Calculated properties

Q: What does MS2 give for NaMnH3 in Pm-3m, no. 221 ((111) biaxial strain, ε_∥ = +1.5%, ε_⊥ = 0) (remark: not the ground state)?
A: The largest local magnetic moment (spin contribution) is 4.014 μB.

Task: estimate the PBE result for RhPt2 in Immm, no. 71.
Answer: enthalpy of formation 0.0 eV per atom